formula	case	theory	remark	formation energy (charge +1) [eV]
Cl on O's site in amorphous Ga-Zn oxide (Ga:Zn = 1:1)	at an O site originally bonded to Ga at 1.85 Å, Ga at 1.89 Å, Zn at 1.97 Å, Fermi level at the conduction band minimum, against ½Cl2 and ½O2	HISS	a learned potential made the glass; not checked against measurements; one site in one model	2.98